| formula | symmetry | case | functional | remark | surface energy [J/m2] |
|---|---|---|---|---|---|
| CaHfO3 | R-3 | (11-20) face, 11.0 Å film | AM05 | doubtful: it includes the strain energy of another functional's geometry | 1.26 |
| CaMgPt2Al | I-4m2 | (100) surface, 12.3 Å film | PET-OMat-S (machine-learned potential) | - | 0.98 |
| CrB | Cmcm | (100) face, 8.7 Å film | DFT (PBEsol) | - | 4.57 |
| HfTaN | P4/nmm | (100) face, 6.5 Å film | DFT (PBEsol) | - | 2.75 |
| BaCaCu2Si2 | P-3m1 | (11-20) face, 6.1 Å film | AM05 | - | 1.13 |
| CaZn3Ga | I4mm | (100) face, 8.3 Å film | HSE06 hybrid DFT | doubtful: it includes the strain energy of another functional's geometry | 0.93 |
| MgV2O6 | C2/c | (001) face, 8.1 Å film | r2SCAN meta-GGA | - | 0.92 |
| AgCu6 | Immm | (110) face, 8.4 Å film | DFT-LDA | doubtful: it includes the strain energy of another functional's geometry | 1.60 |
| ZrCo2Al | Fm-3m | (110) surface, 10.6 Å film | rVV10 | doubtful: it includes the strain energy of another functional's geometry | 2.08 |
| MgHf4N5 | I4/m | (100) face, 10.6 Å film | DFT (PBEsol) | - | 2.32 |
| Ba2Ga3Si | P-6m2 | (11-20) surface, 4.3 Å film | GAM | doubtful: it includes the strain energy of another functional's geometry | 0.54 |
| MoRu2Co | P-6m2 | (11-20) face, 8.1 Å film | HSE06 hybrid DFT | doubtful: it includes the strain energy of another functional's geometry | 2.13 |